Simulation summary

Q: What does r2SCAN+rVV10 give for Cs₃OAt (space group P6₃/mmc)?
A: The average partial charge on cesium by Bader partitioning is 0.74 e, the average partial charge on oxygen by Bader partitioning is -1.43 e and the average partial charge on astatine by Bader partitioning is -0.79 e.